1. tetragonal Zr3Te2 [I4/mmm, #139]: r2SCAN+rVV10 magnetic moment per atom 0.0 μ_B/atom
2. trigonal Mg2Al2Te2Se3 [P-3m1, #164]: rev-vdW-DF2 magnetic moment per atom 0.0 μ_B/atom
3. monoclinic Sc3Ga5O12 [Pm, #6]: r2SCAN magnetic moment per atom 0.0 μ_B/atom
4. monoclinic Ba3TaO6 [C2/m, #12]: r2SCAN (remark: the magnetic order is undecided) magnetic moment per atom 0.1 μ_B/atom
5. La2Cu2Sn [P4/mbm]: r2SCAN magnetic moment per atom 0.0 μ_B/atom
6. K5NaNi5(P2O7)4 [P1]: r2SCAN+U (remark: the magnetic order is undecided) magnetic moment per atom 0.0 μ_B/atom
7. rhombohedral In4SnS8 (stannum indium sulfide) [R3m, #160]: r2SCAN+rVV10 magnetic moment per atom 0.0 μ_B/atom
8. monoclinic K2Sb4S7 [C2/c, #15]: r2SCAN+rVV10 magnetic moment per atom 0.0 μ_B/atom
9. orthorhombic Mg2MnTiO5 [Ima2, #46]: r2SCAN+U magnetic moment per atom 0.0 μ_B/atom
10. hexagonal ZnHf4N3 [P6_3/mmc, #194]: r2SCAN magnetic moment per atom 0.0 μ_B/atom
11. Ti2MnB2 [P4/mbm]: r2SCAN magnetic moment per atom 0.0 μ_B/atom
12. Na2TiNbSi2O8(PO4) [Cc]: PBE0 magnetic moment per atom 0.0 μ_B/atom
13. Zr3TaC2N2 [R-3m]: r2SCAN magnetic moment per atom 0.0 μ_B/atom
14. trigonal HfTeSe [P3m1, #156]: optB86b-vdW magnetic moment per atom 0.0 μ_B/atom
15. monoclinic GaPSe2S2 [C2, #5]: HSEsol magnetic moment per atom 0.0 μ_B/atom
16. Pd2SeS [P-4]: r2SCAN+rVV10 magnetic moment per atom 0.0 μ_B/atom